At the HSE06 hybrid DFT level, near-interfacial V_O in an amorphous HfO2/Al2O3 bilayer, both layers amorphous (d = 4.2 Å from interface 2 into a-Al2O3, local coordination 3 × Al) (remark: one site in one model; a metastable level; a nearby site is lower; a lower state of another sort isn't counted; a lower structure may be missing; this method missed its lab check; includes rebonding) shows a vertical level above valence band of amorphous HfO2 (charge +1 to +2) of 2.35 eV, a relaxation energy after the vertical transition (charge +1 to +2) of 1.92 eV and a mass-weighted displacement ΔQ between the charge states (+2/+1) of 13.9 amu^½ Å.
At the HSE06 hybrid DFT level, H_i near the a-HfO2/a-SiO2 interface (0.7 Å from interface 2 in a-SiO2, bonded to 1 O for q = +1 and to 1 Hf for q = -1) (remark: one site in one model; a metastable level; the H stays a proton, with its electrons on the stack's own atoms; its depth differs with its charge; this method missed its lab check; includes rebonding) shows a vertical level above valence band of amorphous HfO2 (charge -1 to 0) of 0.44 eV, a relaxation energy after the vertical transition (charge -1 to 0) of 1.89 eV and a mass-weighted displacement ΔQ between the charge states (0/-1) of 11.6 amu^½ Å.